First-principles data

Crystal	Space group	Case	Theory	Remark	Result
a-InGaZnO₄	-	O atom (bonded to 2 In and 2 Zn; 3.22 Å from the defect) at an O vacancy holding one H (charge -1; as H on metal; the missing O was bonded to 3 In and 1 Ga; nearest metals In at 1.6 Å, In at 1.8 Å, In at 2.2 Å, Zn at 3.5 Å and Ga at 3.6 Å)	HSE06 on r2SCAN geometries	such values missed their lab check; a learned potential made the glass; metals trap two of the electrons, and in HSE06 such forms are almost never as stable as charge +1	electric quadrupole coupling constant C_Q of the O-17 nucleus -2.55 MHz
amorphous silicon oxyfluoride (SiOF) whose F atomic fraction is 7% (represented by Si₃₆F₈O₆₈)	-	one Kr atom, bottleneck of one cell, d(center–nearest atom) = 2.34 Å in the unperturbed host, guest–host d_min = 2.87 Å for Kr···F	r2SCAN+rVV10	the glass is a bond-switching model	diffusion jump length λ 5.4 Å; maximum net host-atom displacement Δr_max for the jump 0.8 Å; single-hop migration barrier from the shallower site (coarser settings) 0.32 eV; single-hop migration barrier from the deeper site (coarser settings) 0.34 eV
TaN	P-6m2	free-standing 0.76 nm thick (10-10) film, 6 atomic layers, unlike faces with the top one Ta-terminated	PBEsol on rescaled r2SCAN geometries	this method missed its lab check on elements' work functions	electron work function W, mean of the top and bottom sides 5.35 eV
diamond cubic Si	Fd-3m	Al on Si's site next to interstitial O, charge 0, spin 1/2, about Cs symmetry, nucleus: Si with 4 Si at 2.35 to 2.36 Å, 3.64 Å from the atom with the most spin	DD-PBE0 on HSE06 geometries	this charge is never the stable one; probably depends on the cell's size; sensitive to the k-mesh	spin density integrated over the atom's Voronoi cell 0.043 electrons